In on Hf's site near the interface of amorphous HfO2 on amorphous InGaZnO4, 1.5 Å into the amorphous HfO2 from interface 1, at a site bonded to 6 O; HISS (remark: one site in one model; shallow levels aren't counted; includes a wider rearrangement of the stack); lowest-formation-energy charge state with the Fermi level at the valence band edge of amorphous InGaZnO4 1 e; thermodynamically stable charge state for EF at the a-InGaZnO4 CBM -1 e
interstitial-type O defect near the boundary of non-crystalline Al2O3 on non-crystalline InGaZnO4, site 1.5 Å deep on the a-InGaZnO4 side of interface 2, coordination 1 Al + 1 O for q = 0, 1 Al + 2 In for q = -2; HISS (remark: one site in one model; shallow levels aren't counted; includes a wider rearrangement of the stack); lowest-formation-energy charge state with the Fermi level at the valence band edge of amorphous InGaZnO4 0.00 e; thermodynamically stable charge state for EF at the a-InGaZnO4 CBM -2 e
O vacancy with 2 N replacing 2 neighboring O near the a-SiO2/a-InGaZnO4 interface (model 2), depth in a-InGaZnO4 = 1.3 Å, relative to interface 2; TASK (remark: one site in one model; shallow levels aren't counted; the defect moves or rebonds away from this site; includes a wider rearrangement of the stack; a more oxidized form may be more stable); lowest-formation-energy charge state with the Fermi level at the valence band edge of amorphous InGaZnO4 6 e